Simulation summary

compound & space group & case & method & result \\
\hline
hexagonal vanadium nitride & #187 & Reᵢ diffusion & DFT (r2SCAN) & QB(Re, TS) from Bader charge analysis 0.72 e; Re magnetic moment at the saddle point 0 μ_B; saddle-point relaxation volume 25.3 Å^3; nearest rhenium-nitrogen distance at the transition state 1.84 Å; nearest rhenium-vanadium distance at the transition state 2.10 Å \\
hexagonal zirconium diboride & #191 & vacancy-mediated migration of rhenium, on the Zr sublattice, in a pair with one Zr vacancy & DFT (r2SCAN) & Q_Bader(Re), lowest-energy state 0.48 e; μ(Re) in the lowest-energy state 0 μ_B; relaxation volume Ω_rel of the lowest-energy state -11.1 Å^3; nearest rhenium-boron separation in the lowest-energy state 2.51 Å; nearest rhenium-zirconium separation in the lowest-energy state 3.15 Å \\